Computed values

aqueous cleavage of the B-O bond of B(OH)F-OSi(OH)3 (a cluster model of borosilicate glass) by OH⁻ with N(CH3)4⁺, 3 further explicit waters, etchant at 1 mol/L, its parts already together, associative path by r2SCAN-D4/SMD//B3LYP-D4 (remark: this method missed its lab check; the change with temperature is unreliable) -> log10 of the Eyring rate per bond in s⁻¹ (80 °C, 1 mol/L of preassociated etchant) 5.1
aqueous-phase hydrolysis of the In-O linkage by water in the InF2(H2O)-OIn(OH)2(H2O) cluster representing In2O3, 3 further explicit waters, in pure water, hydrolysis by PBE0-D3(BJ)/SMD//B3LYP-D4 (remark: this method missed its lab check; the change with temperature is unreliable; the metal has fewer neighbors than in many solids, so may react far more easily than its film; the metal may hold too few waters; ωB97M-V's barriers on metals are below measured ones; forms with a further bridge, which can be much lower, were left out) -> log10 of the Eyring rate per bond in s⁻¹ (80 °C, in pure water) 7.2, log10 of the Eyring rate per bond in s⁻¹ (160 °C, in pure water) 8.1
aqueous cleavage of the Si-O bond of Si(OH)3-OGe(OH)3 (a cluster model of SiGe's oxide) by HF with H3PO4, 3 further explicit waters, etchant at 1 mol/L, its parts already together, associative path by ωB97M-V/C-PCM//B3LYP-D4 (remark: this method missed its lab check; the change with temperature is unreliable) -> log10 of the Eyring rate per bond in s⁻¹ (80 °C, 1 mol/L of preassociated etchant) -0.3, log10 of the Eyring rate per bond in s⁻¹ (160 °C, 1 mol/L of preassociated etchant) -0.3
the aqueous cleavage of the Si-Br bond of Si(SiH3)3-Br (a cluster model of silicon after a halogen's etch) by OH⁻, 1 further explicit water, etchant at 1 mol/L, direct path with no adduct by r2SCAN-D4/SMD//B3LYP-D4 (remark: this method missed its lab check; the change with temperature is unreliable; rough, as its top isn't a saddle; with so few waters the barrier may be far off) -> log10 of the Eyring rate per bond in s⁻¹ (80 °C, 1 mol/L of etchant) 7.4